Simulation summary

Within DFT-r2SCAN, ScRh3B (P4/m) is found to have an E_form of -0.73 eV/atom.
Within DFT-r2SCAN, Pd5CdSe (P4/mmm) is found to have an E_form of -0.32 eV/atom.
orthorhombic CdO2H2 (Pmn21, no. 31) was studied in r²SCAN+D4, where its E_form equals -1.16 eV/atom. As measured, CdO2H2 (hexagonal, P-3m1) has a formation enthalpy of -561 kJ/mol, or -1.16 eV/atom (298 K).
Within r²SCAN+rVV10, tetragonal CdCe2N2Te2 (P42/nmc, no. 137) is found to have an E_form of -1.41 eV/atom.
La4IrPt3 (Pmm2) was studied in DFT-r2SCAN, where its E_form equals -1.15 eV/atom.
BaSrPdH6 (Aea2) was studied in DFT-r2SCAN, where its E_form equals -0.57 eV/atom.
Li3MnCl6 (C2/m) was studied in r²SCAN+U, where its E_form equals -1.69 eV/atom.
orthorhombic AgCsO (Cmcm, no. 63) was studied in DFT-r2SCAN, where its E_form equals -0.83 eV/atom.
Within DFT-r2SCAN, tetragonal IrHf (P4/mmm, no. 123) is found to have an E_form of -0.96 eV/atom. Experimentally, IrHf (phase not stated) has a formation enthalpy of -196.1 kJ/mol, or -1.016 eV/atom (crystal structure not reported).
cubic SnBr2 (Fm-3m, no. 225) was studied in r²SCAN+rVV10, where its E_form equals -0.74 eV/atom. In the lab, SnBr2 (orthorhombic, Pnma) shows a formation enthalpy of -268 kJ/mol.
rhombohedral Pt3Ca2O8 (R-3m, no. 166) was studied in DFT-r2SCAN, where its E_form equals -1.54 eV/atom.
tetragonal Al3FeMn4 (I4/mmm, no. 139) was studied in DFT-r2SCAN, where its E_form equals -0.22 eV/atom.
Within r²SCAN+rVV10, monoclinic Rb3HSe2O8 (C2/c, no. 15) is found to have an E_form of -1.42 eV/atom.
MnAlF5 (Cmcm) was studied in DFT-PBE, where its E_form equals -3.00 eV/atom.
orthorhombic Mo2VTaB4 (Amm2, no. 38) was studied in DFT-r2SCAN, where its E_form equals -0.71 eV/atom.
Within DFT-r2SCAN, orthorhombic Fe2Ta3Si3 (Cmcm, no. 63) is found to have an E_form of -0.49 eV/atom.